aluminum orthoniobate (No. 216) was studied in r2SCAN, where its lowest zone-center optical phonon frequency (negative if imaginary) equals 43.25 cm^-1, its mean high-frequency relative permittivity equals 2.224, its n_avg (long-wavelength limit, mean over directions) equals 1.491 and its birefringence (n_e − n_o) equals 0.000. Within MACE-MPA-0 (machine-learned potential), Cu3O (P6322) is found to have a lowest zone-center optical phonon frequency (negative if imaginary) of 71.35 cm^-1. Within DD-PBE0, AgLaBaS2Se (No. 63) is found to have a computed minimum direct energy gap of 2.927 eV. Within PBEsol, GaAu6Sr4Si (No. 42) (remark: doubtful: the cell and its end members may not have kept one structure) is found to have an excess enthalpy over a mechanical mixture of Pmm2 Sr2Au3Ga and Pmm2 Sr2Au3Si of -2.493 meV/atom. Within PBEsol, AlZnAsSe (No. 160) (remark: without LO-TO splitting) is found to have a highest Γ-point phonon frequency of 365 cm^-1. ordered MgS0.2Se0.8 (No. 139) ((001) biaxial strain, ε = +1.5%) was studied in BEEF-vdW, where its atomic volume equals 20.9 Å³ per atom. Within HSE06, Mo2TaHf (No. 123) is found to have a computed E_g of 0.00 eV. InVHf2 (No. 123) was studied in PBEsol, where its lowest zone-center optical phonon frequency (negative if imaginary) equals 98.98 cm^-1.